DFT results

[r²SCAN0] Cs2SrCl4 (space group I4/mmm): calculated Eg = 7.3 eV
[DFT-HSE06] TlTaB2O6 (space group Ama2): calculated Eg = 5.1 eV
[DFT-PBE] MnS (space group P4/nmm): calculated Eg = 0.8 eV
[DFT-HSE06] Mg(OH)2 (space group Cmc2_1): calculated Eg = 6.3 eV